Simulation summary

compound	space group	case	functional	remark	net magnetic moment of the simulation cell (spin only) [μ_B]
monoclinic Co₂NiCu₃Al₆	Cm, monoclinic	zinc-on-copper substitution (site 2 of 3), 1 of 9 replaced	BEEF-vdW	doubtful	1.123
diamond cubic elemental silicon	-	substitutional molybdenum dopant, 1 of 54 replaced	r2SCAN	-	2